Simulation summary

D022 tantalum trialuminide in I4/mmm, +1% uniaxial strain parallel to [001]
functional: EAM (force field)
energy relative to the unstrained cell: 0.257 meV/atom
uniaxial stress, positive in tension: 0.507 GPa

rhombohedral elemental antimony in R3̄m, under +6.75% shear between [0001] and [11̄00]
functional: r2SCAN
energy relative to the unstrained cell: 12.65 meV/atom
shear stress: 1.849 GPa

CsPt₂Se₃ in R3̄m, +1% (0001) biaxial strain
functional: LDA
energy relative to the unstrained cell: 1.423 meV/atom
mean in-plane stress, positive in tension: 0.863 GPa

Y₂Sc₂Al₃N₇ in R3̄m, under +5.4% shear between [11̄00] and [0001]
functional: PBE
energy relative to the unstrained cell: 12.29 meV/atom
shear stress: 6.540 GPa

ScTaS₂ in P3̄m1, +4.5% (112̄0) biaxial strain, out-of-plane dimension fixed
functional: SevenNet-l3i5 (machine-learned potential)
energy relative to the unstrained cell: 56.87 meV/atom
mean in-plane stress, positive in tension: 10.88 GPa

CrNbTe₄, two-dimensional (2D) nanosheet, in-plane ε_xx = ε_yy = +4%
functional: MACE-MPA-0 (machine-learned potential)
energy relative to the unstrained cell: 15.96 meV/atom
mean in-plane stress, positive in tension: 1.433 N/m

Zn2SSe in P3m1, +1.5% biaxial strain in the (0001) plane
functional: PBEsol
energy relative to the unstrained cell: 3.690 meV/atom
mean in-plane stress, positive in tension: 2.027 GPa

vacancy-ordered double perovskite Rb2TeCl6 in Fm-3m, -2.4% biaxial strain in the (001) plane
functional: PET-MAD-S 1.6 (machine-learned potential)
energy relative to the unstrained cell: 2.821 meV/atom
mean in-plane stress, positive in tension: -0.669 GPa